TiS2 [P63mc] was studied in r2SCAN+D4, where its density equals 3.12 g/cm³ and its energy above competing phases equals 5 meV/atom. In the lab, TiS2 (C6, P-3m1) shows a density of 3.27 g/cm³. hexagonal Cu3As [P63/mmc] was studied in r2SCAN, where its density equals 8.06 g/cm³, its energy above competing phases equals 102 meV/atom, its cohesive energy equals 3.54 eV/atom and its states at Fermi level equals 0.07 per eV per atom. Experiment gives Cu3As (cubic, I-43d) a density of 8 g/cm³. 1T-TiSeS [P3m1] was studied in rev-vdW-DF2, where its density equals 4.35 g/cm³ and its states at Fermi level equals 0.221 per eV per atom. Within r2SCAN+rVV10, rock-salt ScP is found to have a density of 3.38 g/cm³, an energy above competing phases of -273 meV/atom, a cohesive energy of 5.59 eV/atom and a states at Fermi level of 0.10 per eV per atom. Measurements on ScP (Fm-3m) find a density of 3.28 g/cm³ (X-ray) and a cohesive energy of 5.503 eV per atom (heats of formation). Within r2SCAN, BaOs2B2 [I4/mmm] is found to have a density of 9.73 g/cm³, a cohesive energy of 6.40 eV/atom and a states at Fermi level of 0.721 per eV per atom. Within r2SCAN, Ca4PdO6 [R-3c] is found to have a density of 4.33 g/cm³, an energy above competing phases of -2 meV/atom and a cohesive energy of 5.22 eV/atom. K2CuF4 [Cmce] was studied in r2SCAN, where its density equals 3.35 g/cm³, its energy above competing phases equals -6 meV/atom and its cohesive energy equals 3.86 eV/atom. In the lab, K2CuF4 (phase not stated) shows a density of 3.29 g/cm³. orthorhombic BePtBa [Cmce] was studied in r2SCAN+rVV10, where its density equals 7.97 g/cm³, its energy above competing phases equals 80 meV/atom, its cohesive energy equals 4.66 eV/atom and its states at Fermi level equals 0.44 per eV per atom. Within r2SCAN, monoclinic GaHgCu3S4 [Cm] is found to have a density of 5.70 g/cm³, an energy above competing phases of 97 meV/atom and a cohesive energy of 3.34 eV/atom. Within r2SCAN, tetragonal Au2Ta [P4/nmm] is found to have a density of 18.10 g/cm³, a cohesive energy of 5.03 eV/atom and a states at Fermi level of 0.35 per eV per atom. Within r2SCAN, orthorhombic GaPd2La [Pnma] is found to have a density of 8.81 g/cm³, an energy above competing phases of -23 meV/atom, a cohesive energy of 4.64 eV/atom and a states at Fermi level of 0.46 per eV per atom. Within r2SCAN, tetragonal Au4Ru2Hf3 [I4/mmm] is found to have a density of 16.07 g/cm³, an energy above competing phases of 108 meV/atom, a cohesive energy of 5.57 eV/atom and a states at Fermi level of 0.41 per eV per atom. tetragonal Th3Si2 [P4/mbm] was studied in PBE, where its density equals 9.77 g/cm³, its energy above competing phases equals -59 meV/atom, its cohesive energy equals 6.25 eV/atom and its states at Fermi level equals 0.89 per eV per atom. Experiment gives Th3Si2 (P4/mbm) a density of 9.75 g/cm³ (theoretical density). Within r2SCAN, rhombohedral GaNiSb [R-3m] is found to have a density of 7.75 g/cm³, a cohesive energy of 3.54 eV/atom and a states at Fermi level of 0.393 per eV per atom. rhombohedral Al2WTi2C4 [R-3m] was studied in r2SCAN, where its density equals 6.32 g/cm³, its energy above competing phases equals 104 meV/atom, its cohesive energy equals 6.57 eV/atom and its states at Fermi level equals 0.23 per eV per atom. NiPtAl2 [P21] was studied in r2SCAN, where its density equals 9.56 g/cm³, its energy above competing phases equals 27 meV/atom, its cohesive energy equals 5.24 eV/atom and its states at Fermi level equals 0.21 per eV per atom.